- tetragonal InAgGeSe4 in I-4, #82: GAM atomic volume 29.7 Å3/atom
- triclinic ZrSeTe in P-1, #2: rev-vdW-DF2 atomic volume 27.7 Å3/atom